Formula	Symmetry	System	Method	Remark	Result
PbHg3Te4	Pm-3m, #221	-	MS2	-	atomic volume 28.6 Å3/atom
(001) InCo4O8 surface	F-43m, #216	8.1 Å film	r2SCAN	-	average nearest-neighbor distance ⟨d_NN⟩ 1.871 Å; z_max − z_min of the slab's atomic positions 6.337 Å; min. internuclear distance 1.810 Å
NbAu4Ag	P4/mmm	(110) surface, 8.1 Å film	r2SCAN	-	E_vac − E_F 4.66 eV
BiY4AsTe2	P2/m, #10	neutral As vacancy, 32-atom cell, from the pure elements	r2SCAN	-	E_form 4.76 eV
GaI2 (gallium diiodide)	C2/m, #12	Ge incorporated on the Ga sublattice, 1 in 8	HSE06+D3(BJ)	-	calculated maximum gap around the Fermi energy 1.118 eV; calculated E_LUMO − E_HOMO 0.000 eV
Ga7InSe5S3	P3m1, #156	neutral Ga self-interstitial, 48-atom cell, from the pure elements	rVV10	-	E_form 1.41 eV
(110) KCsSiH6 surface	F-43m, #216	8.6 Å film	PBEsol+D3(BJ)	-	IP 4.06 eV
CoFe6	R-3m, #166	neutral Fe vacancy (next to 3 Co and 5 Fe), 28-atom cell	PBEsol	-	mean outward relaxation of the nearest neighbours around the defect -0.049 Å; maximum displacement of a host atom from its unrelaxed position 0.079 Å
Bi4Ti	C2/c, #15	Hf incorporated on the Ti sublattice, 1 in 6	r2SCAN-L	-	average DOS within approximately ±0.4 eV of the Fermi level 0.661 states/eV per atom
(101) Al5Pd4Co surface	P4/mmm, #123	11.6 Å film	r2SCAN	-	average DOS within approximately ±0.2 eV of the Fermi level 0.351 states/eV per atom; spin polarization ratio near the Fermi energy -0.12 %; highest spin moment of any atom 0.982 μB
GaFeV2	Ama2, #40	-	r2SCAN	-	atomic volume 12.3 Å3/atom
(110) SnVS4 surface	Imma, #74	4.9 Å film	r2SCAN	-	calculated band gap 0.00 eV
CuNi4Ti	F-43m, #216	-	TM	-	average DOS within approximately ±0.4 eV of the Fermi level 0.732 states/eV per atom
(100) WTaN surface	P4/nmm, #129	7.7 Å film	PBEsol	doubtful	average DOS within approximately ±0.2 eV of the Fermi level 0.609 states/eV per atom
LuTaO4 (lutetium tantalate)	C2/m, #12	(110) surface, 11.3 Å film	HSE06	-	CBM depth below vacuum 1.82 eV
SnY4SbSeS	P2/m, #10	-	rVV10	doubtful: it includes the strain energy of another functional's geometry	enthalpy of mixing ΔH_mix from the P2/m end members Y4SnSbSe2 and Y4SnSbS2 1.924 meV/atom